Calculated properties

- alpha-quartz SiO2 in P3221, interstitial Fe, net spin 3 μB at charge +1 and 4 μB at charge 0, in a metastable form at charge +1: r²SCAN (remark: the spin is unsure; one vibration describes it poorly; such barriers missed their lab check, and real ones can be far lower) classical hole trapping barrier from configuration-coordinate potential energy curves, defect charge 0 before capture 1.79 eV
- monoclinic HfO₂, Mo dopant on a Hf site, net spin 1 μB at charge -3 and 0 μB at charge -4, in a metastable form at charge -3: r²SCAN (remark: one charge is never the lowest (negative U); one charge would lose its carrier to a band; such barriers missed their lab check, and real ones can be far lower) classical e⁻ capture barrier (CCD curve crossing, q_initial = -3) 0.29 eV, Marcus electron-capture barrier, q = -3 0.29 eV